First-principles data

1. hexagonal LuI₃ [P6₃/m], shear strain of +3.6% between the [0001] and [11-20] directions: HSE06+D3 calculated E_g^dir 3.358 eV, reciprocal of the direction-averaged inverse hole effective mass 0.469 mₑ, E_strained − E_unstrained 0.728 meV atom⁻¹, σ_shear 0.138 GPa [measured: unstrained LuI3 (R-3): band gap 4.2 eV]
2. orthorhombic Cs₂PdF₃Br [Amm2], (001) biaxial strain, ε = -2.25%: HSE12s calculated E_g^dir 3.742 eV
3. tetragonal BeCN₂ [I-42d], (001) in-plane biaxial strain of +1.5%, no out-of-plane cell relaxation: HSE calculated E_g^dir 5.954 eV, reciprocal of the direction-averaged inverse hole effective mass 1.737 mₑ, E_strained − E_unstrained 2.163 meV atom⁻¹, average in-plane stress (tensile positive) 2.555 GPa
4. tetragonal AgLi₂AsTe₄ [I-42m], keeping the AgCu₂AsTe₄ lattice: HSE calculated E_g^dir 1.054 eV
5. monoclinic Pt₅PdS₁₂ [C2/m], keeping the Pt₅PdSe₁₂ lattice: r2SCAN+D3(BJ) calculated E_g^dir 1.049 eV
6. orthorhombic Al₂B₄N₃As₃ [Amm2]: DD-PBE0+SOC calculated E_g^dir 1.382 eV
7. LuHBrI [P3m1]: rev-vdW-DF2 calculated E_g^dir 3.159 eV
8. monoclinic ordered PdSe₀.₅S₁.₅ [P2₁], (001) biaxial strain, ε = -0.8%: HSE calculated E_g^dir 1.693 eV